Computed values

Ga3Ir2Y (Cmcm, #63) | r2SCAN | hyperbolic bandwidth: 0.00 eV | average interband ε₂ between 800 and 2500 nm: 29
C13H12O2S2 (P21) | r2SCAN+rVV10 | calculated direct gap E_g^dir: 2.81 eV
Au4Pd5Ca2 (Fmmm, #69) | r2SCAN | unscreened Drude plasma energy: 4.06 eV | lowest of the three principal unscreened plasma energies: 3.15 eV | lowest bulk plasmon energy: 7.48 eV | −ε′/ε″ (633 nm): 0.22 | α_s (opaque sample): 42 % | visible transmittance T_vis at a film thickness of 10 nm: 30 %
ErCoSi2 (Cmcm) | r2SCAN | (ρλ)_max (worst transport axis): 33.8 ×10⁻¹⁶ Ω m²
CrV2Ge (P4_2/mmc, #131) | r2SCAN | maximum spin moment within an atomic sphere: 1.82 μ_B
IrMnSi (P-62m, #189) | r2SCAN | m(Mn): 3.78 μ_B | m(Ir): 0.21 μ_B; vs experimental value: IrMnSi (Pnma): ordered moment = 3.8 μB (for Mn, non-collinear cycloidal magnetic structure, neutron scattering)
UI2F (R3m, #160) | r2SCAN+rVV10 | mean atomic volume: 30.6 Å³/atom
Fe3NiSr4O12 (Im-3m, #229) | r2SCAN+U | d_NN(Fe–O): 1.87 Å | d_NN(Ni–O): 1.96 Å | d_NN(Sr–O): 2.71 Å
InAu14Ni (Amm2, #38) | r2SCAN | density of states at the Fermi level: 0.33 per eV per atom
BiRuLa3 (P6_3/mmc, #194) | r2SCAN+rVV10 | average interband ε₂ between 800 and 2500 nm: 24
MoSnHfO6 (P4_2nm, #102) | r2SCAN | mean atomic volume: 12.1 Å³/atom
BiCuYb (P6_3mc, #186) | r2SCAN | volume-normalised absorption cross-section of a small spherical particle in water over 400–700 nm: 8.4 μm²/μm³ | volume-normalised absorption cross-section of a small spherical particle in water over 700–1350 nm: 4.5 μm²/μm³